Computed values

Compound	Space group	Theory	Mixing energy relative to HgS and HgSe in the F$\bar{4}$3m structure [meV/atom]
Hg$_2$SeS	P$\bar{4}$m2	Stillinger-Weber (force field)	3.658
Hg4Se3S	P-43m	RPBE+D3	3.164